Simulation summary

Zr3CN2 (space group P-3m1), +2% biaxial strain in the (0001) plane
functional: SevenNet-0 (machine-learned potential)
V/N: 13 Å³/atom

In2S2Se (space group P-3m1)
functional: DFT-LDA
V/N: 26 Å³/atom